First-principles data

compound, symmetry, theory, remark, E_surf [J m-2]
La3CuBeS6 (0001) surface, "P63, no. 173", r²SCAN, may be polar, 0.52